Computed values

Task: estimate the CCSD(T)//ωB97X-D3(BJ) result for gaseous HfF4(C2H4) (name: (ethylene)tetrafluorohafnium) (remark: not checked against measurements).
Answer: vertical ionization energy 11.96 eV, adiabatic ionization energy (AIE) with the cation as a loose complex of fragments 10.38 eV, EA_adiab 1.16 eV and vertical detachment energy of the anion 2.61 eV

Task: estimate the B2GP-PLYP-D3(BJ)//ωB97X-D3(BJ) result for gaseous Fe(CO)3(thf) (name: tricarbonyl(tetrahydrofuran)iron) (remark: not checked against measurements; spin-contaminated).
Answer: vertical ionization energy 6.61 eV, vertical EA -0.16 eV, EA_adiab 0.43 eV and vertical detachment energy of the anion 0.87 eV

Task: estimate the CCSD(T)//ωB97X-D3(BJ) result for gaseous BMe2(dmp) (name: (3-dimethylaminopropyl)dimethylborane) (remark: not checked against measurements).
Answer: vertical ionization energy 9.18 eV and adiabatic ionization potential 7.90 eV

Task: estimate the r2SCAN-D4//ωB97X-D3(BJ) result for gaseous Ti(OMe)3(OSiMe3) (name: trimethoxo(trimethylsiloxo)titanium) (remark: not checked against measurements).
Answer: vertical ionization energy 8.66 eV, adiabatic ionization potential 8.41 eV, EA_adiab 0.16 eV and vertical detachment energy of the anion 0.92 eV